Relaxed structures from a DFT study of a free-standing (100) film of 8 cation layers cut from anatase (I41/amd) TiO2; 2×1 cell, with 4 NH3 taken up on each face per 72 Å² cell

They can include metastable forms, forms that only their symmetry keeps from distorting, and reference structures, such as a clean host or a free molecule. Many lattices were held, and may come from another functional. Learned potentials proposed many of the starting structures, and made any amorphous part.

A film (24 H, 8 N, 64 O and 32 Ti atoms), relaxed in r2SCAN+rVV10:
128
Lattice="7.5494 0 0 0 9.5298 0 0 0 33.3" pbc="T T F"
H 0.083 9.464 7.023
H 6.28 2.598 7.265
H 2.268 2.98 7.296
H 2.613 1.372 7.643
H 4.955 1.624 7.585
H 1.038 1.93 7.625
H 3.701 8.679 7.599
H 4.866 3.283 7.727
N 1.997 2.171 7.841
N 7.181 9.087 7.848
H 6.168 9.205 7.764
N 5.464 2.473 7.851
H 7.366 8.088 7.882
O 3.961 -0.001 7.967
H 1.034 4.786 9.502
H 2.686 4.882 9.457
O 1.918 0.362 9.946
O 0.045 2.018 9.864
N 1.896 4.393 9.873
O 3.812 2.055 9.984
O 5.727 4.272 10.021
O 3.798 7.612 9.988
Ti 3.852 9.426 9.972
O 5.706 0.381 10.061
Ti 1.981 2.313 10.143
Ti 5.749 2.428 10.129
O 0.06 7.629 10.062
Ti 0.028 9.465 10.146
Ti 5.697 4.759 11.807
O 3.801 5.15 11.824
Ti 3.819 7.195 11.809
O 5.747 2.734 11.945
O 1.887 2.774 11.925
O 0.047 5.175 11.867
O 5.693 6.746 11.888
O 1.931 6.756 11.942
Ti 0.027 7.164 11.855
O 3.798 9.164 11.907
Ti 1.933 4.813 11.985
O 0.051 9.202 11.955
O 1.927 0.403 13.839
O 5.699 0.399 13.833
O 3.814 1.988 13.795
O 1.936 4.358 13.823
O 5.688 4.356 13.795
O 0.029 7.575 13.813
O 3.825 7.559 13.786
Ti 3.819 9.521 13.802
O 0.039 1.99 13.862
Ti 1.925 2.362 13.876
Ti 5.698 2.388 13.851
Ti 0.032 9.528 13.89
Ti 5.698 4.782 15.648
Ti 3.813 7.167 15.639
O 1.945 2.778 15.719
O 5.684 2.782 15.71
Ti 1.933 4.768 15.715
O 0.042 5.167 15.687
O 3.812 5.168 15.7
O 1.928 6.749 15.689
O 5.701 6.748 15.684
Ti 0.042 7.15 15.684
O 0.043 9.133 15.731
O 3.811 9.133 15.7
O 1.927 0.393 17.612
O 5.703 0.391 17.607
O 0.038 1.973 17.598
O 3.817 1.974 17.612
Ti 5.708 2.371 17.582
O 1.911 4.359 17.587
O 5.72 4.363 17.578
O 0.037 7.538 17.596
O 3.818 7.538 17.565
Ti 3.816 9.52 17.611
Ti 1.924 2.359 17.65
Ti 0.038 9.503 17.656
Ti 1.926 4.753 19.445
Ti 5.702 4.78 19.42
O 3.815 5.151 19.434
Ti 3.809 7.143 19.407
O 1.914 2.786 19.503
O 5.712 2.784 19.475
O 0.041 5.154 19.501
O 1.927 6.743 19.464
O 5.703 6.738 19.457
Ti 0.047 7.15 19.495
O 0.051 9.113 19.509
O 3.804 9.097 19.483
Ti 5.71 2.333 21.314
O 3.829 7.473 21.341
O 1.919 0.4 21.407
O 5.708 0.39 21.351
O 3.823 1.972 21.431
O 1.974 4.411 21.352
O 5.664 4.372 21.372
O 0.026 7.511 21.388
Ti 3.803 9.512 21.438
O 0.027 1.996 21.476
Ti 1.924 2.387 21.493
Ti 0.046 9.481 21.485
Ti 1.978 4.72 23.168
Ti 5.759 4.836 23.153
O 1.934 6.767 23.235
Ti 3.805 7.213 23.15
O 3.837 9.049 23.232
O 1.954 2.876 23.278
O 0.04 5.093 23.313
O 5.696 6.786 23.35
Ti 0.081 7.252 23.324
O 0.025 9.066 23.306
N 5.673 2.756 23.426
O 3.822 5.13 23.431
H 6.462 2.267 23.843
H 4.81 2.365 23.797
O 0.189 7.153 25.329
N 1.693 4.681 25.446
N 3.409 7.598 25.448
H 3.595 8.597 25.409
N 5.772 4.983 25.456
H 2.395 7.483 25.531
H 1.094 3.874 25.575
H 4.813 5.231 25.667
H 1.186 5.532 25.71
H 6.392 5.78 25.653
H 7.478 8.003 25.695
H 6.036 4.176 26.006
H 2.51 4.558 26.031
H 3.857 7.225 26.277

A film (24 H, 8 N, 64 O and 32 Ti atoms), relaxed in r2SCAN+rVV10:
128
Lattice="7.5494 0 0 0 9.5298 0 0 0 33.2" pbc="T T F"
H 3.734 0.025 6.994
H 2.445 2.405 7.14
H 6.112 3.133 7.376
H 6.282 1.469 7.495
H 4.769 2.195 7.515
H 1.081 3.21 7.549
H 0.141 8.691 7.5
H 1.085 1.541 7.586
H 5.163 9.088 7.702
N 5.738 2.289 7.789
N 1.64 2.39 7.753
H 3.843 8.105 7.768
N 4.143 9.075 7.787
O 7.393 9.521 7.883
H 6.43 4.902 9.405
H 4.779 4.803 9.453
O 1.91 0.339 9.812
O 3.793 2.006 9.793
N 5.643 4.408 9.82
O 0.013 2.047 9.908
O 1.93 4.252 9.934
O 7.541 7.601 9.912
Ti 0.024 9.411 9.886
O 5.674 0.376 10.006
Ti 1.943 2.421 10.038
O 3.812 7.617 9.981
Ti 5.73 2.307 10.086
Ti 3.754 9.461 10.058
Ti 1.9 4.736 11.732
Ti 0.033 7.191 11.74
O 0.006 5.143 11.751
O 3.793 5.166 11.794
O 1.894 6.727 11.808
Ti 3.771 7.156 11.765
O 0.071 9.158 11.826
O 1.94 2.705 11.859
O 5.638 2.785 11.861
Ti 5.687 4.828 11.918
O 5.683 6.761 11.87
O 3.725 9.192 11.87
O 5.677 0.389 13.72
O 0.009 1.979 13.726
O 1.888 4.34 13.71
O 0.02 7.552 13.714
O 3.782 7.564 13.727
Ti 0.021 9.498 13.727
O 1.896 0.39 13.791
O 3.79 1.978 13.778
Ti 1.894 2.374 13.793
Ti 5.679 2.352 13.778
O 5.687 4.352 13.754
Ti 3.779 9.527 13.803
O 1.893 2.774 15.637
O 5.682 2.765 15.637
Ti 1.894 4.752 15.57
Ti 5.684 4.778 15.639
O 0.015 5.16 15.617
O 3.787 5.156 15.61
O 1.899 6.741 15.604
O 5.677 6.737 15.613
Ti 3.781 7.135 15.576
Ti 0.019 7.163 15.594
O 3.805 9.125 15.644
O 7.544 9.123 15.628
O 1.898 0.385 17.519
O 5.675 0.385 17.538
O 0.012 1.965 17.526
O 3.787 1.968 17.534
Ti 5.683 2.347 17.51
O 1.893 4.354 17.499
O 5.684 4.354 17.51
O 0.015 7.533 17.509
O 3.785 7.529 17.495
Ti 0.017 9.493 17.544
Ti 1.893 2.369 17.568
Ti 3.78 9.518 17.561
Ti 1.892 4.747 19.342
Ti 3.778 7.129 19.336
O 1.887 2.784 19.421
O 5.685 2.781 19.402
Ti 5.678 4.778 19.368
O 0.011 5.148 19.415
O 3.789 5.149 19.361
O 1.897 6.74 19.387
O 5.677 6.736 19.383
Ti 0.02 7.159 19.412
O 0.026 9.108 19.421
O 3.773 9.095 19.411
Ti 5.684 2.327 21.239
O 1.892 0.4 21.324
O 5.68 0.389 21.271
O 1.943 4.41 21.27
O 5.638 4.373 21.297
O 3.802 7.473 21.267
O 7.547 7.51 21.308
O 0.001 1.996 21.397
O 3.795 1.972 21.358
Ti 1.898 2.393 21.415
Ti 0.021 9.48 21.393
Ti 3.773 9.513 21.369
Ti 1.948 4.722 23.082
Ti 5.733 4.839 23.083
Ti 3.776 7.211 23.076
O 1.926 2.878 23.2
O 0.011 5.093 23.236
O 1.905 6.769 23.158
Ti 0.052 7.26 23.245
O 0 9.069 23.221
O 3.808 9.05 23.158
O 5.669 6.789 23.276
N 5.646 2.758 23.352
O 3.795 5.134 23.352
H 4.783 2.367 23.724
H 6.436 2.271 23.769
O 0.163 7.16 25.251
H 3.568 8.599 25.331
N 1.673 4.688 25.366
N 5.747 4.992 25.382
N 3.378 7.602 25.373
H 1.077 3.88 25.502
H 2.363 7.49 25.453
H 4.791 5.244 25.598
H 1.166 5.539 25.631
H 6.37 5.788 25.574
H 7.448 8.009 25.617
H 6.012 4.186 25.933
H 2.494 4.57 25.945
H 3.822 7.232 26.206

A film (24 H, 8 N, 64 O and 32 Ti atoms), relaxed in r2SCAN+rVV10:
128
Lattice="7.5494 0 0 0 9.5298 0 0 0 33.2" pbc="T T F"
H 5.692 2.364 7.024
H 7.008 9.483 7.157
H 3.334 8.785 7.403
H 3.154 0.918 7.522
H 1.74 3.226 7.529
H 4.67 0.201 7.556
H 0.805 0.836 7.61
H 0.823 8.697 7.601
H 4.262 2.83 7.731
N 3.699 0.101 7.82
N 5.282 2.848 7.814
H 5.579 3.819 7.788
N 0.254 9.516 7.783
O 2.045 2.398 7.911
H 3.008 7.02 9.433
H 4.658 7.123 9.482
O 5.641 0.386 9.82
O 7.522 2.054 9.833
N 3.794 7.514 9.85
O 1.871 0.348 9.941
Ti 1.86 2.503 9.914
O 1.894 4.318 9.937
O 3.761 2.015 10.035
O 5.624 4.308 10.007
O 7.505 7.668 9.967
Ti 3.706 0.084 10.122
Ti 5.68 2.464 10.076
Ti 7.489 9.496 10.067
Ti 1.855 4.73 11.757
Ti 5.666 4.772 11.792
O 7.544 5.195 11.835
O 1.882 6.78 11.779
O 5.643 6.757 11.826
Ti 7.539 7.186 11.771
O 5.712 2.73 11.894
O 1.813 2.764 11.853
O 3.753 5.161 11.895
Ti 3.749 7.097 11.946
O 3.798 9.136 11.891
O 7.493 9.218 11.889
O 3.761 2.002 13.743
O 1.869 4.371 13.739
O 0.005 7.584 13.745
Ti 3.759 0.038 13.828
Ti 7.543 0.008 13.823
O 1.875 0.415 13.754
O 5.648 0.413 13.812
O 7.538 2.003 13.82
Ti 1.864 2.414 13.755
Ti 5.658 2.395 13.808
O 5.655 4.359 13.753
O 3.746 7.57 13.783
Ti 1.873 4.761 15.597
Ti 5.654 4.8 15.602
O 3.761 5.187 15.643
O 7.54 5.183 15.627
O 5.651 6.767 15.627
Ti 7.547 7.171 15.627
O 1.899 2.798 15.654
O 5.624 2.8 15.663
O 1.875 6.766 15.662
Ti 3.753 7.159 15.667
O 0.004 9.147 15.673
O 3.745 9.158 15.673
O 7.538 2.001 17.535
Ti 5.66 2.394 17.531
O 1.859 4.382 17.526
O 5.669 4.393 17.526
O 3.789 7.565 17.536
O 7.515 7.563 17.545
Ti 3.758 0.036 17.596
O 1.873 0.419 17.571
O 5.652 0.422 17.555
O 3.762 2.002 17.572
Ti 1.867 2.407 17.571
Ti 7.54 9.526 17.601
O 5.668 2.805 19.415
Ti 1.87 4.773 19.375
Ti 5.653 4.803 19.371
O 3.765 5.178 19.386
O 7.537 5.18 19.445
O 1.875 6.768 19.379
Ti 0 7.18 19.444
Ti 3.755 7.16 19.391
O 3.757 9.124 19.446
O 1.858 2.82 19.454
O 5.652 6.767 19.455
O 7.543 9.136 19.459
O 5.659 0.396 21.305
Ti 5.663 2.333 21.252
O 5.613 4.372 21.307
O 1.92 4.454 21.31
O 0.052 7.53 21.346
O 3.7 7.495 21.305
Ti 3.746 0.007 21.407
O 1.868 0.431 21.364
O 3.769 1.992 21.371
O 7.531 2.015 21.42
Ti 1.874 2.422 21.427
Ti 0.007 9.495 21.441
Ti 1.923 4.731 23.132
Ti 5.707 4.849 23.076
Ti 3.732 7.229 23.123
O 1.907 2.904 23.232
O 5.651 6.781 23.162
O 3.787 9.073 23.192
N 5.62 2.749 23.348
O 7.542 5.113 23.258
Ti 0.003 7.269 23.285
O 7.517 9.084 23.262
O 3.771 5.152 23.38
O 1.891 6.82 23.367
H 4.756 2.357 23.717
H 6.406 2.255 23.764
O 7.366 7.163 25.287
N 1.609 4.753 25.417
N 5.713 4.865 25.378
N 4.136 7.614 25.384
H 3.842 8.585 25.409
H 5.156 7.593 25.465
H 1.042 3.934 25.601
H 4.741 4.964 25.641
H 1.057 5.602 25.588
H 6.258 5.681 25.677
H 0.123 7.99 25.67
H 6.077 4.019 25.795
H 2.405 4.723 26.041
H 3.727 7.132 26.176
